Computed values

We ran rev-vdW-DF2 on the band of the antisymmetric Si-Cl stretch of Cl bonded to Si (mixed with the skeletal bend at Si bonded to C, two Cl and O; one mode per cell) at the reacting site after the step O-H* + Si(nPr)Cl3 → O-Si(nPr)Cl2* + HCl on α-cristobalite SiO2(101) slab bearing 4.9 single silanols (≡Si-OH) per square nanometer of surface (lateral cell size 1.6 nm²) (remark: not checked against measurements; the product may have lower forms) and found that its out-of-plane IR intensity per cell is 4.9 km/mol.
We ran DFT (PBEsol) on the band of the Si-Si stretch of SiH2 bonded to Cl and Si (mixed with the motion of the slab's own bonds; one mode per cell) at the reacting site after the step SiH2Cl2(g) → SiH2Cl* + Cl* (at the two atoms of one dimer (bare Si and bare Si)) on Si(001)-(2×1) surface terminated with hydrogen except at the reaction site (lateral cell size 2.4 nm²) (remark: not checked against measurements; the product may have lower forms; rough, from few k-points) and found that its IR intensity per cell summed over both in-plane directions is 3.8 km/mol.